When a Ga atom (bonded to 5 O; to 4 O without the defect; 2.40 Å from the defect) at interstitial H (charge -1; as a hydroxyl; nearest metals Ga at 2.4 Å, Zn at 2.8 Å, In at 2.9 Å, Ga at 3.0 Å and Ga at 3.2 Å) in amorphous InGaZnO4 of low density (5.24 g/cm³) is calculated with LAK on r²SCAN geometries (remark: such values missed their lab check; a learned potential made the glass; it may ionize in a larger cell; metals trap two of the electrons, and in HSE06 such forms are almost never as stable as charge +1; includes a lasting rearrangement of the glass), the ⁷¹Ga quadrupolar coupling constant C_Q is -19.8 MHz.
We ran CCSD(T)//ωB97X-D3(BJ) on gaseous BMe2(OH2) (name: aquadimethylboron) (remark: not checked against measurements) and found that its vertical ionisation energy (VIE) is 6.00 eV, its adiabatic ionization potential is 4.64 eV, its adiabatic EA (anion relaxes to weakly associated fragments) is 0.54 eV and its vertical detachment energy of the anion (weakly bound fragments) is 0.99 eV.
When the gas-phase dissociation Zn(NH2) → Zn + NH2 is calculated with PBE0-D3(BJ)//ωB97X-D3(BJ) (remark: not checked against measurements), the bond cleavage energy at 0 K is 1.05 eV.
We ran r²SCAN+rVV10 on a bilayer of WSSe (Se-W-S from the bottom) on MoSSe (S-Mo-Se from the bottom) with its upper layer shifted 1/6 of the cell's long diagonal from AbA AcA stacking (sites lettered from the bottom, anions in capitals, strained to a common lattice, AbA BaB is at 1/3) (remark: not checked against measurements) and found that its energy relative to AbA BaB stacking is 43.75 meV per unit cell, its interlayer separation measured between the facing planes of atoms is 3.621 Å and its potential step (top vacuum minus bottom vacuum) is 45.8 mV.
We ran PBEsol ΔSCF on r²SCAN geometries on Se substituting for N in beta-trisilicon tetranitride (No. 176) (charge +1, on the N site with 3 Si at 1.73 to 1.74 Å, atom: Si with 4 N at 1.68 to 2.13 Å and 1 Se at 2.31 Å, 2.3 Å from the defect) (remark: such values missed their lab check; the frozen core may make Si's shifts 10 to 20% too large) and found that its Si 2p core-level shift relative to the perfect crystal is 0.77 eV.
We ran r²SCAN+rVV10 on an isolated slab with 8 metal-atom layers built from bulk ferroelectric Pca21 HfO2 in the (011) orientation (polarization along c, H2O adsorbed on both sides, 4 per side per 37 Å² surface cell) (remark: not checked against measurements) and found that its average cation Bader charge in cation layer 1 (counted from the positive polar surface) is 2.66 e, its average cation Bader charge in cation layer 2 (counted from the positive polar surface) is 2.66 e, its average cation Bader charge in cation layer 3 (counted from the positive polar surface) is 2.66 e, its average cation Bader charge in cation layer 4 (counted from the positive polar surface) is 2.66 e, its average cation Bader charge in cation layer 5 (counted from the positive polar surface) is 2.66 e and its average cation Bader charge in cation layer 6 (counted from the positive polar surface) is 2.66 e.
We ran DD-PBE0 on oxygen vacancy in amorphous In–Ga–Zn–O (In:Ga:Zn = 2:3:1) (EF at CBM, ½O2 as reference state, 174-atom structure no. 3) (remark: a learned potential made the glass; not checked against measurements) and found that its formation energy of the energetically most favourable site, charge +2 is 3.08 eV and its formation energy of the energetically most favourable site, charge 0 is 2.37 eV.
When an W(100) substrate with a pseudomorphic Re coating is calculated with PBEsol (remark: the same calculation in r2SCAN+rVV10 missed its lab check on wetting), the energy cost per film atom of growing monolayer 1 from strain-free bulk metal (negative when wetting is favoured) is -0.33 eV, the energy change per atom on transferring metal from its unstrained bulk to monolayer 2 is 0.33 eV, the energy change per atom on transferring metal from its unstrained bulk to monolayer 3 is 0.20 eV, the γ(1 ML/substrate) − γ(bare substrate), with μ_metal = E_bulk is -0.53 J m-2, the average energy per atom to desorb the whole first monolayer as free atoms is 9.11 eV and the burial energy per atom of the first monolayer, below the substrate's top layer is 0.33 eV.
When a free pair of neutral chromium and zirconium atoms (lowest state found, head-on (180° c.m. scattering), c.m. energies) is calculated with scalar-relativistic LDA (remark: not checked against measurements), the turning-point distance for a collision energy of 1000 eV is 0.580 Å and the turning-point distance for a collision energy of 3000 eV is 0.4011 Å.
We ran HSE06 on r²SCAN+rVV10 geometries on tetragonal P42/nmc Hf0.5Zr0.5O2 with Ce substituting 6.25% of the cations (in-plane cell vectors of the polar phase's (001) plane scaled by -1% biaxial strain, own orientation of lowest energy, one special quasi-random Hf15Zr15Ce2O64 cell) (remark: the same calculation in r2SCAN+rVV10 missed its lab check) and found that its relative energy with respect to the ferroelectric Pca2_1 film is 41.4 meV per formula unit.
We ran r²SCAN ΔSCF on HSE06 geometries on a Si atom (bonded to 1 O at 1.61 Å, 1 S at 2.12 Å and 2 Si at 2.29 to 2.30 Å; bonded to the added S; 2.7 Å into the Si from the interface) at a regular Si-Si bond with added S (charge 0; 1.5 Å into the Si from the interface) in a stack of Si(001) with an overlayer of SiO2 (model 3) (remark: atoms' shifts narrowly missed their lab check; one small model of the interface; the frozen core made Si's shifts 12% too large in test molecules) and found that its BE(Si 2p) − mean BE(Si 2p inside defect-free Si) is 1.13 eV.
When Ta-doped 2H-WS2 (P63/mmc) with 2% of W sites substituted (3.7×10²⁰ cm⁻³) (layered crystal in bulk form, neutral dopant superlattice, r2SCAN+rVV10 cell parameters of the undoped host, SOC excluded) is calculated with r²SCAN on r²SCAN+rVV10 geometries (remark: not checked against measurements), the Ω_cell × rms hole–dopant matrix element Mkk′ for k and k′ 0.46 Å⁻¹ apart at 0.34 eV from the band edge is 120 eV Å³.
We ran r²SCAN on r²SCAN+rVV10 geometries on a surface Ru atom (bonded to 9 Ru, and to C and O of the adsorbate; 0.1 Å above the adsorbate-free surface's top heavy atom) beside intact adsorbed butanal on adsorbate-free Ru (0001) facet (surface coverage 0.99 nm⁻²) and found that its Ru Bader charge (ground state) is 0.13 e and its QTAIM charge of Ru in the presence of the core hole, including the hole's charge is -0.16 e.
When the reaction cod* → cyclo[CH2CH2CHCHCH2CHCHCH]* + H* on Cu(111) (cod: 1,5-cyclooctadiene) is calculated with harmonic transition-state theory on r²SCAN+rVV10//rev-vdW-DF2 (remark: the same calculation in rev-vdW-DF2 missed its lab check on barriers), the 200 °C forward rate constant, log10(k/s⁻¹) is 4.6, the 300 °C forward rate constant, log10(k/s⁻¹) is 6.0, the 400 °C forward rate constant, log10(k/s⁻¹) is 7.0, the log10 of the reverse rate constant in s⁻¹ at 300 °C, per site at unit coverages is 7.4 and the log10 of the reaction probability per gas-surface collision at 300 °C is -2.4.
When the 21 Ga atoms in amorphous indium gallium zinc oxide with an atomic ratio of In:Ga:Zn = 1:3:6 (pristine, quenched model 3) is calculated with r2SCAN (remark: not checked against measurements; a learned potential made the glass), the σ of the initial-state Ga 1s CLS over atoms is 0.23 eV, the most negative deviation of the initial-state gallium 1s binding energy from its mean is -0.31 eV and the most positive initial-state Ga 1s chemical shift from the average binding energy of these gallium atoms is 0.59 eV.
We ran LDA on polar orthorhombic (Pca2_1) HfO2, La on 6.25% of cation sites, Y on 6.25% of cation sites, compensating O vacancies on 3.12% of O sites (zero stress, one Hf28La2Y2O62 special quasirandom structure (SQS)) (remark: not checked against measurements) and found that its B_VRH is 225 GPa and its polycrystalline shear modulus in the Hill approximation is 86 GPa.
We ran ωB97M-V/SMD//B3LYP-D4 on the first intermediate in the aqueous cleavage of the Si-O bond of Si(OSiH3)2(OH)-OH (a cluster model of SiO2) by HF with H3O⁺ (3 further explicit waters, etchant at 1 mol/L, its parts already together, associative path; at this point: adduct) and found that its bond order (Wiberg) of the Si–O linkage to the departing fragment is 0.69, its intrinsic atomic orbital partial charge on the central silicon atom is 1.92 e, its intrinsic atomic orbital (IAO) charge of the departing oxygen is -0.87 e and its Si–F Wiberg index for the newly created bond is 0.49.
We ran r²SCAN+SOC on Li2Tl (No. 63) (structure optimized with r2SCAN, axes chosen so that b > c > a) and found that its vF (Fermi-surface average) is 8.91 ×10⁵ m/s.
When O vacancy near the amorphous SiO2/amorphous InGaZnO4 interface (2.2 Å into the amorphous InGaZnO4 from interface 2, total charge +1, reaction: H in the O vacancy → the vacancy + H on a nearby anion) is calculated with HSE06 (remark: one path at one site in one model; not checked against measurements), the activation energy of the forward reaction is 1.29 eV.
When the recoil ejection of F from the surface of initially bare Si(100), with buckled dimers (p(2×2)), then modified (added F: 8.5 per nm²) (kick along the outward normal to the F atom, which has 1 F-Si bond to the surface and is outermost, 1.18 nm² cell at 0 K, one trajectory after a recoil of 6.833 eV) is calculated with r²SCAN molecular dynamics, the normal kinetic energy of the F atom at 6.78 fs is 5.10 eV, the normal kinetic energy of the F atom at 15.08 fs is 3.11 eV, the normal kinetic energy of the F atom at 25.89 fs is 1.74 eV, the normal kinetic energy of the F atom at 37.49 fs is 1.11 eV, the normal kinetic energy of the F atom at 54.84 fs is 0.74 eV and the normal kinetic energy of the F atom at 74.4 fs is 0.58 eV.
We ran ωB97X-D3(BJ) on the vapor-phase reaction of the trimethylenemethane complex Ru(TMM)(CO)2 with SiH2Cl2 yielding RuH(SiHCl2)(TMM)(CO)2 (tmm: trimethylenemethane) (remark: a species has a lower, rearranged form; the bond is only partly broken in the product) and found that its internuclear distance R(Si-H) of the ruptured bond in the reaction product is 1.75 Å, its product Mayer bond order for the broken silicon–hydrogen bond is 0.43, its length of the newly formed Ru–Si bond in the product is 2.38 Å, its Ru-Si Mayer BO (bond formed, product) is 0.69, its length of the newly formed Ru–H bond in the product is 1.65 Å and its Ru-H Mayer BO (bond formed, product) is 0.50.
We ran r²SCAN+rVV10 on a Ga atom (in C4H10Ga; bonded to 2 C, and to Co and Si of the surface) of reacted GaEt3 (split into C4H10Ga (on Co and Si) and C2H5 (on Si)) on clean Si-Co-Si trilayer-terminated CoSi2(111) (surface coverage 0.91 nm⁻²) (remark: other products may be lower) and found that its d(Ga–C) is 1.99 Å, its Ga–Co bond length to the surface is 2.52 Å, its Ga–Si bond length to the surface is 2.71 Å and its vertical position with respect to the top non-H surface atom prior to adsorption is 1.9 Å.
We ran PBEsol + Boltzmann transport with a constant mean free path on CaSi2 (I41/amd) (r2SCAN structure) (remark: not checked against measurements) and found that its orbital magnetoresistance with the field perpendicular to the current (three-axis average, field × mean free path = 100 T nm) is 2.4 %, its orbital magnetoresistance with the field perpendicular to the current (three-axis average, field × mean free path = 1000 T nm) is 52 %, its orbital contribution to the longitudinal magnetoresistance at Bλ = 100 T nm, averaged over x, y and z is 0.91 % and its orbital contribution to the longitudinal magnetoresistance at Bλ = 1000 T nm, averaged over x, y and z is 17 %.
We ran transition-state theory on PBE0-D3(BJ) on the gas-phase reaction SbH2(SMe) → SbH + MeSH (remark: not checked against measurements; the products need a change of spin) and found that its log10 of the high-pressure-limit rate constant in s⁻¹ at 200 °C is -3.0, its log10 of the high-pressure-limit rate constant in s⁻¹ at 300 °C is -0.1 and its log10 of the high-pressure-limit rate constant in s⁻¹ at 400 °C is 1.9.
When oxygen vacancy with incorporated sulfur near the interface between amorphous HfO2 and the amorphous InGaZnO4 beneath it (a-InGaZnO4 side of interface 1, d = 0.8 Å) is calculated with TASK (remark: one site in one model; a metastable level in HSE06; the glass itself may hold the carrier; the passivant doesn't stay bonded at the defect; includes a wider rearrangement of the stack; the same calculation in HSE06 missed its lab check), the Fermi level above the amorphous InGaZnO4 VBM at which charge states +4 and +3 have equal formation energy is 2.30 eV.
When an unsupported nanowire of diameter 0.49 nm with its axis along [111], made of elemental tantalum (No. 229) (longitudinal transport at 300 K, 3 atoms per period) is calculated with r2SCAN (remark: not checked against measurements; magnetic here, unlike the bulk, perhaps spuriously; functionals differ widely on its moments; another spin state competes), the ballistic Landauer conductance is 3.50 G₀, the ballistic conductance per unit cross-sectional area is 1.43 ×10¹⁵ S/m², the ballistic conductance per unit area relative to bulk is 0.838, the σ/σ_bulk (same constant τ) is 0.906 and the majority-spin ballistic conductance fraction G_maj/(G_maj + G_min) is 57 %.
When a Ga atom (bonded to 4 O; 1.73 Å from the defect) at an O vacancy (charge +2; the missing O was bonded to 3 Ga; nearest metals Ga at 1.7 Å, Ga at 1.9 Å, Zn at 3.1 Å, Zn at 3.3 Å and Ga at 3.4 Å) in amorphous indium gallium zinc oxide with an atomic ratio of In:Ga:Zn = 1:3:2 is calculated with r2SCAN (remark: not checked against measurements; a learned potential made the glass; includes a lasting rearrangement of the glass; without the cell's charged background, about 0.2 eV higher per unit of positive charge; with the core hole its sign may differ), the Ga 1s binding energy shift in the initial-state approximation, relative to the Ga mean in the pristine film is 0.45 eV and the initial-state Ga 1s core-level shift (CLS) from the same atom's binding energy in the pristine structure is 0.61 eV.
We ran harmonic transition-state theory on r²SCAN+rVV10//rev-vdW-DF2 on the reaction Co(tmeda)* → Co(CH3N(CH3)CH2CHN(CH3)CH3)* + H* on Co(0001) (tmeda: tetramethylethylenediamine) (remark: the same calculation in rev-vdW-DF2 missed its lab check on barriers; the barrier may be too low, as DFT didn't follow the whole path) and found that its 200 °C forward rate constant, log10(k/s⁻¹) is -1.5, its 300 °C forward rate constant, log10(k/s⁻¹) is 1.1, its 400 °C forward rate constant, log10(k/s⁻¹) is 3.0 and its log10 of the reverse rate constant in s⁻¹ at 300 °C, per site at unit coverages is 5.2.
When bis(tert-butylimido)bis(dimethylamido)molybdenum adsorbed on amorphous WO3 surface bearing 4.1 OH groups per square nanometer, a model of the native oxide on W metal (at a gas pressure of 10 Pa, in a 1.46 nm² simulation cell) is calculated with transition-state theory on optB88-vdW//r²SCAN+rVV10 (remark: not checked against measurements; one patch of a glass that a learned potential made), the log10 θ_mol,eq (fractional, non-reactive) at 250 °C is -2.8.
We ran HSE06 on HfO2 with the monoclinic P21/c structure and dual cation substitution by Mg (6.25%) and Ta (12.5%) (zero stress, one Hf26Ta4Mg2O64 special quasirandom structure (SQS)) (remark: not checked against measurements) and found that its calculated energy band gap (counting any defect levels) is 5.20 eV.
When water-solvated SiF3-CH2CH2SiH3 (reactant state, dash marks the bond to be attacked) is calculated with B3LYP-D4/C-PCM, the r(Si–C_leaving) is 1.825 Å.
When the reaction Hf(NMe2)4 → C8H23HfN4* + H* (by C-H scission; Hf(NMe2)4 = tetrakis(dimethylamido)hafnium) at a full inhibitor layer of pyrrole (bound by pyrrole → C4H4N* + ½ H2; 4.7 per nm²), less one molecule per cell, on bare W(110) (1.48 nm² cell) is calculated with rev-vdW-DF2//r²SCAN+rVV10 (remark: not checked against measurements), the transition-state energy relative to the separated reactants is -0.19 eV, the activation barrier from the adsorbed state is 0.77 eV, the ΔE‡ shift of the TS level by the inhibitor (inhibited − uninhibited, best site on each) is 2.85 eV and the adsorbed-product state energy with respect to the isolated reactants is -0.43 eV.